Calculated properties

gaseous FSO3H, name: fluorosulfonic acid
functional: B2GP-PLYP-D3(BJ)//ωB97X-D3(BJ)
ionisation energy (vertical): 13.00 eV
IE_ad: 12.15 eV

hydroxylated α-cristobalite SiO2(101) (single silanols, 4.9 OH/nm²), band of the symmetric In-C stretch of CH3 bonded to In (one mode per cell) at the reacting site after the step O-H* + InMe3 → O-InMe2* + CH4, 1.6 nm² supercell
functional: PBEsol
remark: not checked against measurements; the product may have lower forms; rough, from few k-points
IR band intensity per simulation cell (sum over both field directions parallel to the surface): 0.0 km/mol

gas-phase reaction P(NEt2)3 + H2O → P(NEt2)2(OH) + HNEt2
functional: transition-state theory on r2SCAN-D4//PBE0-D3(BJ)
remark: not checked against measurements; the barrier from the reactants' complex may be much higher
log10(k_obs/s⁻¹) under pseudo-first-order conditions, 100 Pa co-reactant, 200 °C: -11.0
log10(k_obs/s⁻¹) under pseudo-first-order conditions, 100 Pa co-reactant, 300 °C: -8.7
log10(k_obs/s⁻¹) under pseudo-first-order conditions, 100 Pa co-reactant, 400 °C: -7.1

gas-phase dissociation SiCl2(OMe2) → SiCl2 + Me2O
functional: PBE0-D3(BJ)//ωB97X-D3(BJ)
remark: not checked against measurements
bond cleavage energy at 0 K: 0.66 eV

rutile TiO2 with 1 Ba for Ti and 2 interstitial H in 16 formula units, lowest arrangement found, stress-free, space group P1, the ideal rutile cell's axes a ≤ b
functional: PBEsol on r2SCAN+rVV10 geometries
remark: not checked against measurements; the rutile cell is partly reconstructed; the rutile cell can't hold a distortion that may lower it
average Born effective charge of O along the a axis: -2.78 e
mean Born effective charge Z*bb of O: -2.83 e
mean Z*cc(O): -3.36 e
average Born effective charge of H along the a axis: 0.83 e
mean Born effective charge Z*bb of H: 0.49 e
mean Z*cc(H): 0.36 e

bare Cu(111) surface, inhibitor layer of benzaldehyde (bound by benzaldehyde → C7H5O* + ½ H2), 1.48 nm² surface unit cell
functional: r2SCAN+rVV10
remark: this method missed its lab check on layers' densities and losses; this layer may not form
reaction energy per added molecule from 0 to 0.7 per nm²: -0.23 eV
reaction energy per added molecule from 0.7 to 1.3 per nm²: -0.39 eV
reaction energy per added molecule from 1.3 to 2 per nm²: -0.25 eV
reaction energy per added molecule from 2 to 2.7 per nm²: -0.42 eV
reaction energy per added molecule from 2.7 to 3.4 per nm²: -0.58 eV
reaction energy per added molecule from 3.4 to 4 per nm²: -0.67 eV

fluorinated α-Al2O3(0001) with 10.2 F/nm², ligand transfer F* + AlCl(CH3)2 → Cl* + AlF(CH3)2, which hands Cl to a top Al atom (originally bonded to 2 O and 2 F), surface unit cell of 1.37 nm²
functional: rev-vdW-DF2//r2SCAN+rVV10
remark: r2SCAN+rVV10 missed its lab check on barriers; a higher saddle may lie on the way; a lower path may exist; the starting site has a lower form
reaction barrier with respect to the adsorbed reactant: 0.14 eV
relative energy of the transition state, with the separated reactants as zero: -1.41 eV
reverse activation barrier relative to the adsorbed products: 0.30 eV
overall barrier including desorption (largest rise from any state to a later one): 1.68 eV

Hf(NEtMe)4 adsorbed on bare NiSi(010), in the setting Pnma, whose b is the shortest axis, associative (non-dissociative) adsorption at 0.44 nm⁻²
functional: vdW-DF2
remark: the thin slab distorts; the surface is metastable, as it has a lower form
shortest N-Si bond length between adsorbate and surface: 2.08 angstrom

β-Si3N4(0001) with 6.0 surface NH2 and 6.0 surface NH species per square nanometre, reaction N-H* + Mo(NtBu)2(NMe2)2 → N-Mo(NtBu)2(NMe2)* + HNMe2 (first ligand exchange), surface cell area 1.50 nm²
functional: r2SCAN+rVV10
remark: not checked against measurements
adsorption energy before reaction, E(adsorbed) − E(separated): -0.80 eV
reaction energy from separated reactants to separated products: -0.68 eV
reaction energy from separated reactants to adsorbed products, before desorption: -0.56 eV

conversion of adsorbed Al(C2H5)3 and adsorbed CoCl2 into adsorbed Al(C2H5)3Cl and adsorbed CoCl on Al/Co-terminated CoAl(110)
functional: r2SCAN+rVV10//rev-vdW-DF2
remark: this method puts whole depositions too far uphill; the energy of spin polarization is rev-vdW-DF2's; the program warned about an electronic state; the slab's lower magnetic state isn't used
ΔrE for separately adsorbed species: -0.18 eV

otherwise H-terminated Ge(001)-(2×1), reaction SiH3* → SiH* + H2(g) (elimination from an adsorbed fragment; the group's H leaves with one of its own H atoms) at the two atoms of one dimer (Ge-SiH3 and Ge-H), surface cell area 2.56 nm²
functional: r2SCAN+rVV10
remark: not checked against measurements
energy of reaction to the separated products: 2.01 eV
reaction energy with products still adsorbed: 1.97 eV
desorption energy E_des (gaseous product): 0.04 eV

amorphous In-Ga-Zn-O (In:Ga:Zn = 2:1:2), In atom (bonded to 4 O at 2.02 to 2.17 Å), defect-free, melt-quenched sample 2
functional: r2SCAN with semicore states
remark: such values missed their lab check, which had only other elements; a learned potential made the glass
quadrupole coupling constant C_Q of ¹¹⁵In: 377 MHz

the reaction Pt(CH3)2(CO)2(g) + 1/3 Si3H8(g) → PtSi(s) + 2 CO(g) + 4/3 H2(g) + 2 CH3(g)
functional: CCSD(T) with measured sublimation enthalpies and rev-vdW-DF2's formation energy of the solid
reaction enthalpy at 298 K: 1.43 eV

conversion of adsorbed CH3C(CH2)N and adsorbed oxygen into adsorbed CH3C(CH)N and adsorbed OH on Mo(321)
functional: optB88-vdW//rev-vdW-DF2
remark: the same calculation in rev-vdW-DF2 missed its lab check
activation barrier with respect to the separately adsorbed reactants: 1.17 eV

gas-phase reaction CdEt2 → CdEt + Et
functional: a collision-limit estimate on PBE0-D3(BJ)
remark: not checked against measurements
log₁₀ of the upper-bound high-pressure-limit rate coefficient in s⁻¹ at 200 °C: -4.3
log₁₀ of the upper-bound high-pressure-limit rate coefficient in s⁻¹ at 300 °C: -0.1
log₁₀ of the upper-bound high-pressure-limit rate coefficient in s⁻¹ at 400 °C: 2.8

As1 Ga1 in F-43m, intrinsic stacking fault (ISF) on (111), 2% biaxial tensile strain in the plane, periodic repeat of 45 Å
functional: HSE06 on r2SCAN geometries
remark: not checked against measurements; a shift away from the gap comes only from the repetition
theoretical band gap reduction: -0.017 eV
valence band edge shift with respect to the perfect crystal: -0.007 eV
conduction band minimum relative to that of the pristine bulk: 0.011 eV

pair of neutral In and Cs atoms in vacuum, lowest-lying state found, measured from the free-atom dissociation limit
functional: scalar-relativistic r2SCAN
remark: not checked against measurements
pair potential V(r) at r = 0.8 Å: 760.2 eV
pair potential V(r) at r = 0.9 Å: 483.7 eV
pair potential V(r) at r = 1 Å: 308.3 eV
pair potential V(r) at r = 1.1 Å: 200.4 eV
pair potential V(r) at r = 1.2 Å: 133.6 eV
pair potential V(r) at r = 1.3 Å: 91.22 eV

bare Ru(0001), reaction Ru(tmm)(CO)3 → C7H5O3Ru* + H* (by C-H scission; Ru(tmm)(CO)3 = tricarbonyl(trimethylenemethane)ruthenium) at a full inhibitor layer of C6H6 (bound by C6H6 → C6H6*; 2.5 per nm²), 1.57 nm² cell
functional: r2SCAN+rVV10
remark: not checked against measurements; an inhibitor lifts off the surface, over an unknown barrier; includes a rearrangement of the surface; the inhibitors move aside, over an unknown barrier; the top may be a constrained point on the way into the layer
transition-state level, with the zero of energy at the separated reactants: 0.70 eV
ΔETS, inhibited minus uninhibited surface, each at its best site: 4.33 eV

CF2O(ads) → CF2(ads) + O(ads) on the Co(0001) surface
functional: harmonic transition-state theory on RPBE//rev-vdW-DF2
remark: the reactant is unbound in this method, so this means little
log10 of the forward rate constant in s⁻¹ at 200 °C: 6.2
log10 of the forward rate constant in s⁻¹ at 300 °C: 7.4
log10 of the forward rate constant in s⁻¹ at 400 °C: 8.3

N1 Ta1 in Fm-3m, randomly distributed O_N substitutional defects, concentration 24% on the nitrogen sublattice, 12.0 per 100 sites overall, frozen ions, orientationally averaged
functional: PBEsol + Kubo-Greenwood
remark: not checked against measurements; the perfect host distorts too; part may come from the host's own distortion; the lattice partly rebuilt itself on relaxing; a cell changed shape, which a film might not allow
residual resistivity ρ0: 183 μΩ cm
ρ_res/c (c = defect concentration): 15 μΩ cm per % of sites

fcc Ir Σ11 (113)[1-10] symmetric tilt GB with Mg at the boundary, 1.17 at/nm² of solute
functional: PBEsol
remark: the same calculation in r2SCAN missed its lab check
energy change on moving the solute from its most stable bulk Ir site to the most stable segregation site (negative if bound): -0.25 eV

B-substituted AlN in the zinc blende structure, with a B cation site fraction of 2.08%, unstressed, disorder represented by a single Al47BN48 quasirandom cell
functional: r2SCAN+rVV10
average volume per cation: 20.59 Å3

P42/nmc tetragonal HfO2 containing 6.25% titanium on the metal sites, epitaxially strained to the (001) plane of the polar phase at 0% biaxial strain, in its own lowest-energy orientation, single Hf30Ti2O64 SQS
functional: r2SCAN+rVV10
remark: the tetragonal cell is distorted, and is tetragonal only on average
effective coordination number of Ti: 4.9
mean interatomic distance from Ti to its bonded neighbors: 1.924 angstrom
effective coordination number of Hf: 6.4
mean interatomic distance from Hf to its bonded neighbors: 2.122 angstrom
effective coordination number of O: 3.2
mean interatomic distance from O to its bonded neighbors: 2.107 angstrom

amorphous Zn2SiO4, reaction Si-O + H2O → Si-OH + H-O of one molecule with one Si-O bond, at one 1.65 Å bond picked as typical, with the attacked Si bonded to 4 O, and the leaving O to 1 Si and 2 Zn at angles of 117° and 134° to the bond
functional: rev-vdW-DF2 on r2SCAN+rVV10 geometries
remark: barely checked against measurements; a learned potential made the glass; other bonds change too; probably about 0.2 eV too low, to judge by coupled cluster on molecules; the search is unsure in glasses with a metal; the highest of 2 saddles
relative TS energy ΔETS (w.r.t. the gas-phase reactant and guest-free glass): 1.53 eV